Computed values

[HSE06] HfO2/SiO2 on Si0.75Ge0.25(001) strained to Si, added N atom (bonded to 2 H at 1.00 to 1.01 Å and 1 Si at 1.70 Å; 0.3 Å into the amorphous SiO2 from the Si0.75Ge0.25/SiO2 interface at the channel's upper face) at a Si dangling bond (backed by one Ge, one O and one Si) with added NH2 (charge 0; 0.3 Å into the amorphous SiO2 from the Si0.75Ge0.25/SiO2 interface at the channel's upper face) in a stack (remark: one small model of the interface; the alloy is an ordered stand-in): ground-state N partial charge from intrinsic atomic orbitals = -0.91 e
[HSE06] Si3N4 on polar-face GaN, N atom (bonded to 4 Ga at 1.94 to 1.99 Å; 3.1 Å from the defect's centre; 6.0 Å into the GaN from the interface at the N face (000-1) of GaN) at an N vacancy (charge 0; spin moment 1 μB; 6.0 Å into the GaN from the interface at the N face (000-1) of GaN) in a stack (remark: one small model of the interface): ground-state N partial charge from intrinsic atomic orbitals = -0.84 e
[HSE06] Si3N4-covered Si(001), N atom (bonded to 3 Si at 1.76 to 1.82 Å; 3.6 Å from the defect's centre; 0.3 Å into the amorphous Si3N4 from the interface) at an N vacancy with added H (charge 0; 0.3 Å into the amorphous Si3N4 from the interface) in a stack (remark: one small model of the interface; atoms move off their sites): ground-state N partial charge from intrinsic atomic orbitals = -1.00 e
[HSE06] HfO2-covered Si(001), added N atom (bonded to 3 Si at 1.83 to 1.86 Å; 1.0 Å into the Si from the interface) at a Si dangling bond (backed by three Si) with N in place of the Si (charge 0; 1.0 Å into the Si from the interface) in a stack (remark: one small model of the interface): ground-state N partial charge from intrinsic atomic orbitals = -0.98 e
[HSE06] amorphous SiO2 on amorphous InGaZnO4, added N atom (bonded to 1 Ga at 1.87 Å, 2 In at 2.09 to 2.11 Å and 1 Zn at 2.18 Å; 1.3 Å into the amorphous InGaZnO4 from the interface) at an O vacancy with added N (charge -1; 1.3 Å into the amorphous InGaZnO4 from the interface) in a stack (remark: one small model of the interface): ground-state N partial charge from intrinsic atomic orbitals = -1.08 e
[HSE06] Si3N4 on polar-face Al0.25Ga0.75N, N atom (bonded to 4 Si at 1.69 to 1.85 Å; 4.3 Å from the defect's centre; 3.4 Å into the amorphous Si3N4 from the interface at the N face (000-1) of Al0.25Ga0.75N) at an N vacancy (charge +3; 0.8 Å into the Al0.25Ga0.75N from the interface at the N face (000-1) of Al0.25Ga0.75N) in a stack (remark: one small model of the interface): ground-state N partial charge from intrinsic atomic orbitals = -1.10 e